Simulation summary

ZrVP₂O₈ in C2/m, monoclinic was studied in r2SCAN+U, where its mean net atomic charge of Zr from Bader analysis equals 2.77 e, its mean net atomic charge of V from Bader analysis equals 1.62 e, its mean net atomic charge of P from Bader analysis equals 3.88 e and its mean net atomic charge of O from Bader analysis equals -1.52 e. potassium tetrafluoridobromate(III) in I4/mcm, tetragonal was studied in r2SCAN shifted to the HSE06 gap, where its index of refraction at 589 nm for light polarized perpendicular to the c-axis equals 1.57 and its RI at 589 nm (along c) equals 1.74. Within r2SCAN shifted to the HSE06 gap, VCeKO₅ in C2/c, monoclinic is found to have a static refractive index n(0) of 1.94, a high-frequency dielectric constant of 3.75, a 589 nm refractive index of 1.99, an optical anisotropy Δn in the long-wavelength limit of 0.158, a birefringence Δn at 589 nm of 0.174 and an Abbe coefficient of 23. Within r²SCAN, AgCu₂La₅ in I4/mcm, tetragonal is found to have a V/N of 28.7 Å³ per atom. Within r²SCAN, Li₃Al₃P₃O₁₄H₂F in P1, triclinic is found to have a V/N of 9.2 Å³ per atom. Pd3Au12In in P4/mmm was studied in r²SCAN, where its mean ε2 over 800–2500 nm (interband only, no Drude term) equals 29. Within r²SCAN, ZnMnLa₂C in P4/mmm, tetragonal is found to have a plasma frequency of 2.54 eV, a root mean square (RMS) electron velocity on the Fermi surface of 2.71 ×10⁵ m/s, a λ × ρ0 of 22.6 ×10⁻¹⁶ Ω m², a minimum unscreened plasma frequency of 1.89 eV, a Drude plasma energy (maximum over directions) of 2.80 eV and a ρ × λ (best axis) of 18.9 ×10⁻¹⁶ Ω m². Within r²SCAN, TlNaN in C2/m, monoclinic is found to have a R(450 nm) of 61 %, a R(550 nm) of 62 %, a R(633 nm) of 62 % and a R(650 nm) of 62 %. RbGe₂SbCl₈ in P1̄, triclinic was studied in r2SCAN+rVV10, where its Ge–Cl nearest-neighbor distance equals 2.25 Å, its Sb–Cl nearest-neighbor distance equals 2.60 Å and its Rb–Cl nearest-neighbor distance equals 3.25 Å. Within r²SCAN, V₃K₅O₁₀ in P4₁2₁2, tetragonal is found to have a V/N of 17.2 Å³ per atom. FrCuNpTe3 in Cmcm was studied in r2SCAN+rVV10, where its energy offset ΔE to the next same-spin valence band equals 0.00 eV. MnAt2O6 in P21 was studied in r2SCAN+U, where its total magnetic moment per atom equals 0.00 Bohr magnetons per atom.